Computed values

Ba2SrPbSe4 (P2/m, #10), neutral Se vacancy (V_{Se}) (next to 3 Ba, 2 Pb and 1 Sr), 32-atom cell by GW (G0W0 from r²SCAN) (remark: doubtful) → calculated widest gap near the Fermi level 1.943 eV
NaScPb2O6 (R3, #146), neutral Pb vacancy (V_{Pb}) (site 1 of 2), 30-atom cell by HSE06 hybrid DFT → calculated widest gap near the Fermi level 1.034 eV, calculated gap between filled and empty levels 0.000 eV, net spin moment of the cell 4 μB, largest spin moment on one atom 0.888 μB
Cd6SSe2Te3 (Pmm2, #25), neutral Te antisite on the Se site (Te_{Se}), 24-atom cell by GW (G0W0 from r²SCAN) → calculated widest gap near the Fermi level 1.344 eV, calculated gap between filled and empty levels 1.344 eV
Ba3In2P4 (C2/c, #15), Si-on-P substitution (Si_{P}) (site 1 of 2), 1 in 16 by DFT (PBEsol) → calculated widest gap near the Fermi level 0.804 eV, calculated gap between filled and empty levels 0.000 eV